| crystal | symmetry | system | method | remark | result |
|---|---|---|---|---|---|
| Tl2ZnF4 | I4/mmm | -1% biaxial strain in the (001) plane | DFT-PBEsol | - | strong optical absorption onset E_onset at 10 μm⁻¹ 3.692 eV; reflectance at 589 nm 12.47 %; refractive index n (λ = 589 nm) 2.092; extinction coefficient at 589 nm 0.000; refractive index n (λ = 193 nm) 2.003; extinction coefficient at 193 nm 1.104 |
| Al2Pt | Cmc21 | - | DFT (LDA) | - | electronic density of states near the Fermi level (within about 0.2 eV) 0.269 states/eV per atom |
| ZnRhCl₆ | R3̄ | - | SevenNet-l3i5 (machine-learned potential) | without LO-TO splitting | highest phonon wavenumber at q = 0 (without LO–TO splitting) 318 1/cm |
| Mn₃Co₂Pt₃Ni₄ | P2/m | +2.25% shear, axes [100] and [010] | DFT-PBEsol | - | mean nearest-neighbor separation 2.531 angstrom; shortest center-to-vertex distance in the Pt coordination polyhedron 2.535 angstrom; largest Pt–ligand distance in the first coordination shell 2.663 angstrom |
| MnRu₃Ge₄ | R3 | - | DFT-PBEsol | - | calculated energy gap 0.00 eV |
| Mo₂RhCo | P4/mmm | - | DFT-PBEsol | without LO-TO splitting | highest phonon wavenumber at q = 0 (without LO–TO splitting) 238 1/cm |
| TiPt₂Al | P4/mmm | - | rev-vdW-DF2 | without LO-TO splitting | highest phonon wavenumber at q = 0 (without LO–TO splitting) 332 1/cm |
| CrFe₂AuN | P4/mmm | - | DFT-PBEsol | - | calculated energy gap 0.00 eV |
| SrMoS₃ | Pm3̄m | pressure: 6 GPa | HSE03 | - | calculated energy gap 0.00 eV |
| inverse spinel Mg2TiO4 | Imma | +3% biaxial strain in the (010) plane | DFT-PBEsol | - | strain energy per atom 17.10 meV per atom; average of the two in-plane principal stresses (tension taken as positive) 8.485 GPa |
| TaMnCu₆ | P4/mmm | fixed TaMnNi₆ cell | rVV10 | - | net magnetization 0.44 μB/atom |
| NiCdF6 | R-3 | +1% uniaxial strain along [0001] | MN12-SX | - | calculated direct gap E_g,dir 4.361 eV |